Within rev-vdW-DF2, SiH3 adsorbed on Ru(0001) precovered with 2.5 acac per nm² (1.59 nm² cell, acac: acetylacetonate) (remark: this method missed its lab check on clean surfaces; the clean surface's cell may differ in width) is found to have a ΔΔE_ads vs. clean surface (positive = weaker binding) of 0.39 eV.
Within LDA, Y-doped rocksalt Zn0.67Mg0.33O with Y on 8.33% of cation sites and charge-compensating cation vacancies on 4.17% (fully relaxed, single Zn26Mg16Y4O48 SQS) (remark: the same calculation in HSE06 missed its lab check) is found to have a theoretical bandgap energy (counting any defect levels) of 2.07 eV.
Within r2SCAN+rVV10, Lu-substituted polar orthorhombic Hf0.5Zr0.5O2 with Lu on 6.25% of cation sites and 1.56% of the O sites vacant to compensate it ((001)-oriented film at +2% biaxial strain, single Hf15Zr15Lu2O63 special quasirandom structure) is found to have a Born effective charge Z* of Lu (average) of 3.85 e, a Born effective charge Z* of Hf (average) of 5.21 e, a Born effective charge Z* of Zr (average) of 5.29 e and a Born effective charge Z* of O (average) of -2.62 e.
gaseous FeF(CO)2⁻ (triplet, anion of: dicarbonylfluoroiron) was studied in PBE0-D3(BJ)//ωB97X-D3(BJ) (remark: the singlet is spin-contaminated, so the true gap may differ much), where its S–T gap E_singlet − E_triplet (without ZPVE) equals 0.54 eV.
AlCl3 adsorbed on a full inhibitor layer of (dimethylamino)trimethylsilane (bound by SiMe3(NMe2) + H* → SiC3H9* + C2H7N; 0.7 per nm²) on methylated amorphous SiO2 with 2.8 × 10¹⁴ Si-CH3/cm² and 1.4 × 10¹⁴ OH/cm² (SiOCH model) (cell footprint 1.45 nm²) was studied in ωB97M-V//r2SCAN+rVV10 (remark: not checked against measurements; one patch of a glass that a learned potential made; the slab may have a lower form), where its molecular adsorption energy (negative if bound) equals -1.26 eV.
Within HSE, an O vacancy near the interface of SiO2 on Si(001) under 1.5% biaxial tension (2.7 Å into the amorphous SiO2 from interface 1, at a site bonded to 2 Si) (remark: one site in one model) is found to have a net spin moment, q = +2 of 0.00 μB and a shortest distance between Si atoms on opposite sides of the vacancy, charge state +2 of 5.11 Å.
Within LC-ωPBE-D3(BJ)/SMD//B3LYP-D4, the aqueous reaction with reactants CH3C(O)OOH and GeHF(SiH3)2 and products CH3COOH and GeF(OH)(SiH3)2 (solutes in molecular (undissociated) form, 1 M in pure water, implicit solvation only) (remark: checked against only a few measurements) is found to have a ΔG_rxn at 25 °C of -376.4 kJ mol⁻¹.
Within PBEsol + non-self-consistent spin-orbit coupling on rescaled r2SCAN geometries, a freestanding 2.41 nm thick membrane with (0001) surface orientation, made of tungsten carbide (WC) (space group #187) (thickness 17 atomic layers, two W-terminated surfaces, T = 300 K, I ∥ [1-100]) (remark: not checked against measurements) is found to have a width-normalised Sharvin conductance G_Sh/W of 10.8 G₀/nm, a ballistic conductance per unit cross-sectional area of 0.347 ×10¹⁵ S/m², a ballistic conductance per unit area normalised by its bulk value of 1.17 and a σ/σ_bulk in the constant relaxation time approximation with τ = τ_bulk of 1.14.
the surface reaction NH2N(ads) → NH2(ads) + N(ads) on the Mo/N termination of β-Mo2N(001) was studied in harmonic transition-state theory on r2SCAN+rVV10//rev-vdW-DF2 (remark: the same calculation in rev-vdW-DF2 missed its lab check on barriers), where its log10 k_f(200 °C) in s⁻¹ equals 10.9, its log10 k_f(300 °C) in s⁻¹ equals 11.4, its log10 k_f(400 °C) in s⁻¹ equals 11.7 and its log10 of the backward rate constant in site⁻¹ s⁻¹ at 300 °C and unit coverages equals -5.6.
Ru migration by the interstitial mechanism in VN (space group P-6m2) was studied in optB86b-vdW on r2SCAN geometries (remark: not checked against measurements), where its ΔE (true interstitial − most stable form, on a host atom's site) equals 0.69 eV.
the bond scission of adsorbed CHCHCO that gives CCHCO* and H* on rhodium (111) was studied in RPBE//rev-vdW-DF2, where its activation barrier relative to the adsorbed reactant equals 0.57 eV.
Within r2SCAN + 3- and 4-phonon and isotope scattering, cubic boron arsenide (space group #216) (remark: not checked against measurements) is found to have a mean inverse phonon lifetime at 1.5 THz and 300 K of 4.0 ns⁻¹, a mean inverse phonon lifetime at 2 THz and 300 K of 8.4 ns⁻¹, a mean inverse phonon lifetime at 3 THz and 300 K of 8.2 ns⁻¹, a mean inverse phonon lifetime at 4 THz and 300 K of 4.8 ns⁻¹, a mean inverse phonon lifetime at 6 THz and 300 K of 3.8 ns⁻¹ and a mean inverse phonon lifetime at 8 THz and 300 K of 9.3 ns⁻¹.
Within ωB97M-V//ωB97X-D3(BJ), gaseous FeI(CO)4 (name: tetracarbonyliodoiron) is found to have a Fe-centred 3d character of the orbital holding the additional electron in the structurally relaxed anion of 57 %, a C-centred 2p character of the orbital holding the additional electron in the structurally relaxed anion of 17 %, an O-centred 2p character of the orbital holding the additional electron in the structurally relaxed anion of 12 %, an I-centred 5p character of the orbital holding the additional electron in the structurally relaxed anion of 6 %, a C-centred 2s character of the orbital holding the additional electron in the structurally relaxed anion of 4 % and a root-mean-square (RMS) radius of the orbital occupied by the extra electron in the geometry-optimized anion of 1.6 Å.
Within r2SCAN+rVV10, polar orthorhombic (Pca21) ZrO2 with Gd on 6.25% of the cation sites and compensating vacancies on 1.56% of the O sites ((111) film at +2% biaxial strain, one quasi-random Zr30Gd2O63 cell, uniform polarization reversal through the tetragonal structure) (remark: this method missed its lab check; the tetragonal structure is distorted; real films switch at far lower fields) is found to have a forward intrinsic coercive field (maximum-slope estimate from the switching path) of 7.7 MV/cm and a theoretical intrinsic coercivity from the steepest slope of the polarization-reversal path, backward of 6.5 MV/cm.
The reaction Si-O + H2O → Si-OH + H-O of one molecule with one Si-O bond in H-free amorphous silicon oxycarbide with 9 at.% C (Si42C10O64 model) (one bond selected for low TS and product energies, r = 1.68 Å, CN(attacked Si) = 3 O + 1 C, CN(leaving O) = 2 Si, angle at the leaving atom 125°) was studied in r2SCAN+rVV10 (remark: this method missed its lab check on reaction energies; the glass is a bond-switching model), where its reaction free energy ΔG (T = 25 °C, p = 1 bar for each gas) equals -1.04 eV, its reaction free energy ΔG (T = 400 °C, p = 1 bar for each gas) equals -0.42 eV and its reaction free energy ΔG (T = 900 °C, p = 1 bar for each gas) equals 0.36 eV.
H⁻ formation from gas-phase RuHCl2⁻ by neutral loss of RuCl2 was studied in ωB97M-V//ωB97X-D3(BJ) (remark: not checked against measurements), where its dissociation energy at 0 K equals 4.19 eV.